Compound	Symmetry	Functional	Result
Au4Pd7Y	P-1, triclinic	r²SCAN	mean Bader charge (Y) 1.76 e; mean Bader charge (Pd) -0.15 e; mean Bader charge (Au) -0.18 e
Sn6Ag3Ba2	P-62m, hexagonal	r²SCAN	mean Bader charge (Ba) 1.26 e; mean Bader charge (Ag) -0.55 e; mean Bader charge (Sn) -0.14 e
YMnZn11	C2/m	r²SCAN	mean Bader charge (Y) 1.63 e; mean Bader charge (Mn) 0.28 e; mean Bader charge (Zn) -0.17 e
GaTlK2Br4	P2/m, monoclinic	r2SCAN+rVV10	mean Bader charge (K) 0.83 e; mean Bader charge (Tl) 0.66 e; mean Bader charge (Ga) 0.68 e; mean Bader charge (Br) -0.75 e